Simulation summary

Crystal  System  Theory  Remark  Segregation energy from its most stable site in bulk Cu (negative if bound) (most stable site) [eV]
Cl in the Σ = 5 (310) symmetric tilt boundary of fcc Cu, tilt axis [001]  number of solute atoms per unit GB area = 1.24 nm⁻²  DFT-PBEsol  the same calculation in r2SCAN missed its lab check  -1.10